DFT results

compound; space group; system; functional; result
CaIn2Ga2; #139; -; DFT (r2SCAN); "a-axis lattice constant 4.589 Å; length of lattice vector c 11.24 Å; ρ_calc 5.738 g/cm³; avg. NN distance r_NN 2.782 Å; shortest interatomic distance d_min 2.426 Å"
Mg3HgS4; #65; neutral magnesium vacancy (V_Mg) (site 2 of 2), 32-atom supercell, referenced to the pure elements; PET-OMat-S+D3(BJ) (machine-learned potential); ΔE_f 4.76 eV